{"formula": "Cu", "sg": "Fm-3m", "case": "free-standing 1.27 nm diameter [111] nanowire, 69 atoms per repeat", "xc": "r2SCAN", "bond deficit of the ideal cut normalised to the bulk bond count (r_cut = 3.03 Å) [%]": 20, "ratio of undercoordinated to total atoms N_uc/N_tot for the ideal bulk truncation [%]": 61}
{"formula": "TaN", "sg": "P-6m2, no. 187", "case": "isolated [2-1-10] nanowire with a diameter of 0.92 nm, made, wire stoichiometry Ta9N9, 18 atoms in the 1D unit cell", "xc": "r2SCAN", "bond deficit of the ideal cut normalised to the bulk bond count (r_cut = 2.67 Å) [%]": 24, "ratio of undercoordinated to total atoms N_uc/N_tot for the ideal bulk truncation [%]": 61}
{"formula": "Al", "sg": "Fm-3m, no. 225", "case": "isolated [100] nanowire with a diameter of 0.45 nm, made, 4-atom repeat unit", "xc": "r2SCAN", "bond deficit of the ideal cut normalised to the bulk bond count (r_cut = 3.38 Å) [%]": 58, "ratio of undercoordinated to total atoms N_uc/N_tot for the ideal bulk truncation [%]": 100}
{"formula": "Ta", "sg": "Im-3m, no. 229", "case": "isolated [100] nanowire with a diameter of 0.65 nm, made, 6-atom repeat unit", "xc": "r2SCAN", "bond deficit of the ideal cut normalised to the bulk bond count (r_cut = 3.44 Å) [%]": 43, "ratio of undercoordinated to total atoms N_uc/N_tot for the ideal bulk truncation [%]": 100}
{"formula": "Al2Cu", "sg": "I4/mcm, no. 140", "case": "isolated [110] nanowire with a diameter of 0.62 nm, made, wire stoichiometry Al12Cu6, 18 atoms in the 1D unit cell", "xc": "r2SCAN", "bond deficit of the ideal cut normalised to the bulk bond count (r_cut = 3.06 Å) [%]": 36, "ratio of undercoordinated to total atoms N_uc/N_tot for the ideal bulk truncation [%]": 89}
{"formula": "Mo", "sg": "Im-3m", "case": "free-standing 0.6 nm diameter [110] nanowire, 8 atoms per repeat", "xc": "r2SCAN", "bond deficit of the ideal cut normalised to the bulk bond count (r_cut = 3.28 Å) [%]": 46, "ratio of undercoordinated to total atoms N_uc/N_tot for the ideal bulk truncation [%]": 100}
{"formula": "Mo2N", "sg": "I41/amd", "case": "free-standing 0.59 nm diameter [001] nanowire, 18 atoms per repeat, as Mo12N6", "xc": "r2SCAN", "bond deficit of the ideal cut normalised to the bulk bond count (r_cut = 2.51 Å) [%]": 28, "ratio of undercoordinated to total atoms N_uc/N_tot for the ideal bulk truncation [%]": 89}
{"formula": "TiN", "sg": "Fm-3m, no. 225", "case": "isolated [100] nanowire with a diameter of 0.48 nm, made, wire stoichiometry Ti4N4, 8 atoms in the 1D unit cell", "xc": "r2SCAN", "bond deficit of the ideal cut normalised to the bulk bond count (r_cut = 2.54 Å) [%]": 33, "ratio of undercoordinated to total atoms N_uc/N_tot for the ideal bulk truncation [%]": 100}
{"formula": "RhAl", "sg": "Pm-3m", "case": "free-standing 1.55 nm diameter [111] nanowire, 74 atoms per repeat, as Al37Rh37", "xc": "r2SCAN", "bond deficit of the ideal cut normalised to the bulk bond count (r_cut = 3.09 Å) [%]": 16, "ratio of undercoordinated to total atoms N_uc/N_tot for the ideal bulk truncation [%]": 49}
{"formula": "NiSi2", "sg": "Fm-3m", "case": "free-standing 1.97 nm diameter [110] nanowire, 89 atoms per repeat, as Ni30Si59", "xc": "r2SCAN", "bond deficit of the ideal cut normalised to the bulk bond count (r_cut = 2.8 Å) [%]": 12, "ratio of undercoordinated to total atoms N_uc/N_tot for the ideal bulk truncation [%]": 42}
{"formula": "AlRu", "sg": "Pm-3m, no. 221", "case": "isolated [110] nanowire with a diameter of 0.98 nm, made, wire stoichiometry Al12Ru12, 24 atoms in the 1D unit cell", "xc": "r2SCAN", "bond deficit of the ideal cut normalised to the bulk bond count (r_cut = 3.1 Å) [%]": 27, "ratio of undercoordinated to total atoms N_uc/N_tot for the ideal bulk truncation [%]": 75}
{"formula": "RhSi", "sg": "Pnma, no. 62", "case": "isolated [010] nanowire with a diameter of 0.47 nm, made, wire stoichiometry Rh2Si2, 4 atoms in the 1D unit cell", "xc": "r2SCAN", "bond deficit of the ideal cut normalised to the bulk bond count (r_cut = 2.89 Å) [%]": 50, "ratio of undercoordinated to total atoms N_uc/N_tot for the ideal bulk truncation [%]": 100}
{"formula": "Co", "sg": "Fm-3m, no. 225", "case": "isolated [111] nanowire with a diameter of 0.56 nm, made, 14-atom repeat unit", "xc": "PBEsol", "bond deficit of the ideal cut normalised to the bulk bond count (r_cut = 2.94 Å) [%]": 43, "ratio of undercoordinated to total atoms N_uc/N_tot for the ideal bulk truncation [%]": 100}
{"formula": "Ru", "sg": "P63/mmc, no. 194", "case": "isolated [2-1-10] nanowire with a diameter of 0.8 nm, made, 10-atom repeat unit", "xc": "r2SCAN", "bond deficit of the ideal cut normalised to the bulk bond count (r_cut = 3.17 Å) [%]": 30, "ratio of undercoordinated to total atoms N_uc/N_tot for the ideal bulk truncation [%]": 80}
{"formula": "NiSi", "sg": "Pnma, no. 62", "case": "isolated [100] nanowire with a diameter of 0.42 nm, made, wire stoichiometry Ni3Si3, 6 atoms in the 1D unit cell", "xc": "r2SCAN", "bond deficit of the ideal cut normalised to the bulk bond count (r_cut = 2.72 Å) [%]": 52, "ratio of undercoordinated to total atoms N_uc/N_tot for the ideal bulk truncation [%]": 100}
{"formula": "AlMo3", "sg": "Pm-3n, no. 223", "case": "isolated [100] nanowire with a diameter of 0.79 nm, made, wire stoichiometry Al4Mo12, 16 atoms in the 1D unit cell", "xc": "r2SCAN", "bond deficit of the ideal cut normalised to the bulk bond count (r_cut = 3.32 Å) [%]": 35, "ratio of undercoordinated to total atoms N_uc/N_tot for the ideal bulk truncation [%]": 88}
{"formula": "CoSi2", "sg": "Fm-3m, no. 225", "case": "isolated [100] nanowire with a diameter of 1.2 nm, made, wire stoichiometry Co16Si32, 48 atoms in the 1D unit cell", "xc": "r2SCAN", "bond deficit of the ideal cut normalised to the bulk bond count (r_cut = 2.76 Å) [%]": 19, "ratio of undercoordinated to total atoms N_uc/N_tot for the ideal bulk truncation [%]": 58}
{"formula": "ZrN", "sg": "Fm-3m, no. 225", "case": "isolated [110] nanowire with a diameter of 0.43 nm, made, wire stoichiometry Zr2N2, 4 atoms in the 1D unit cell", "xc": "r2SCAN", "bond deficit of the ideal cut normalised to the bulk bond count (r_cut = 2.75 Å) [%]": 50, "ratio of undercoordinated to total atoms N_uc/N_tot for the ideal bulk truncation [%]": 100}
{"formula": "Os", "sg": "P63/mmc, no. 194", "case": "isolated [2-1-10] nanowire with a diameter of 2.12 nm, made, 69-atom repeat unit", "xc": "r2SCAN", "bond deficit of the ideal cut normalised to the bulk bond count (r_cut = 3.21 Å) [%]": 11, "ratio of undercoordinated to total atoms N_uc/N_tot for the ideal bulk truncation [%]": 38}
{"formula": "Al3Ti", "sg": "I4/mmm", "case": "free-standing 0.61 nm diameter [001] nanowire, D022 structure, 16 atoms per repeat, as Al12Ti4", "xc": "r2SCAN", "bond deficit of the ideal cut normalised to the bulk bond count (r_cut = 3.24 Å) [%]": 44, "ratio of undercoordinated to total atoms N_uc/N_tot for the ideal bulk truncation [%]": 100}
{"formula": "TiSi", "sg": "Pnma, no. 62", "case": "isolated [010] nanowire with a diameter of 0.45 nm, made, wire stoichiometry Ti2Si2, 4 atoms in the 1D unit cell", "xc": "r2SCAN", "bond deficit of the ideal cut normalised to the bulk bond count (r_cut = 3.08 Å) [%]": 50, "ratio of undercoordinated to total atoms N_uc/N_tot for the ideal bulk truncation [%]": 100}
{"formula": "W", "sg": "Im-3m, no. 229", "case": "isolated [111] nanowire with a diameter of 0.86 nm, made, 10-atom repeat unit", "xc": "r2SCAN", "bond deficit of the ideal cut normalised to the bulk bond count (r_cut = 3.3 Å) [%]": 31, "ratio of undercoordinated to total atoms N_uc/N_tot for the ideal bulk truncation [%]": 80}
{"formula": "AlPt", "sg": "P213, no. 198", "case": "isolated [111] nanowire with a diameter of 0.42 nm, made, wire stoichiometry Al4Pt4, 8 atoms in the 1D unit cell", "xc": "r2SCAN", "bond deficit of the ideal cut normalised to the bulk bond count (r_cut = 3.12 Å) [%]": 63, "ratio of undercoordinated to total atoms N_uc/N_tot for the ideal bulk truncation [%]": 100}
{"formula": "Ir", "sg": "Fm-3m", "case": "free-standing 0.92 nm diameter [111] nanowire, 31 atoms per repeat", "xc": "r2SCAN", "bond deficit of the ideal cut normalised to the bulk bond count (r_cut = 3.27 Å) [%]": 29, "ratio of undercoordinated to total atoms N_uc/N_tot for the ideal bulk truncation [%]": 77}